compound; space group; case; theory; remark; band gap of the r2SCAN starting point for G0W0 [eV]
Os2Si3; No. 116; -; derived from DFT (r2SCAN); -; 0.84
AgInSiS4; I-4; -; derived from DFT (r2SCAN); -; 2.25
pyrochlore Dy2O7Sn2; -; -; derived from DFT (r2SCAN); 4f levels left out; 3.66
O9Sc4Sr3; No. 146; -; derived from DFT (r2SCAN); -; 4.14
Bi2O7Pt2 pyrochlore; -; -; derived from DFT (r2SCAN); -; 1.05
CuCdGaS3; Cm; -; derived from DFT (r2SCAN); -; 0.61
ordered MgGe0.5Si0.5N2; No. 7; -; derived from DFT (r2SCAN); -; 4.08
Ag2HgSe4Si; No. 121; -; derived from DFT (r2SCAN); -; 0.30
Ag4Se2Te; No. 1; -; derived from DFT (r2SCAN); -; 0.49
SnVO4; Cmmm; start: r²SCAN; DFT (r2SCAN); -; 0.58
chalcopyrite BCuSe2; -; -; derived from DFT (r2SCAN); -; 1.71
O10Sb2Se3; No. 15; -; derived from DFT (r2SCAN); -; 4.10
Zn4BeS5; I-4; -; derived from DFT (r2SCAN); -; 3.29
Cd3Li2O4; No. 12; -; derived from DFT (r2SCAN); -; 0.78
CuZn2AlTe4; I-42m; -; derived from DFT (r2SCAN); -; 1.72
pyrochlore Bi2O7Zr2; -; -; derived from DFT (r2SCAN); -; 3.32
monoclinic BaBiO3; No. 12; -; derived from DFT (r2SCAN); -; 0.29
Ca3N2; No. 206; -; derived from DFT (r2SCAN); -; 1.54
AgMg2AlTe4; I-42m; -; derived from DFT (r2SCAN); -; 2.35
ordered Hg0.4Cd0.4Zn0.2Se; No. 5; -; derived from DFT (r2SCAN); -; 0.45
CuZn2InSe4; Cm; -; derived from DFT (r2SCAN); -; 0.26
tetragonal Ge3Ru2; -; -; derived from DFT (r2SCAN); -; 0.45
ordered AlSb0.875P0.125; No. 216; -; derived from DFT (r2SCAN); -; 1.01
X2-Lu2O5Si; No. 15; -; derived from DFT (r2SCAN); -; 5.02